Compound; Case; Theory; Remark; Adsorbate-induced shift in the spin moment of the FM slab [μB per molecule]
bare Co(0001); ordered monolayer of the thiol C2H6S (R-SH → RS* + ½ H2, R = ethyl), 4.76 molecules per nm², 1 per cell; optB88-vdW on rev-vdW-DF2 geometries; "not checked against measurements; uncertain by about 0.2 μB"; -0.6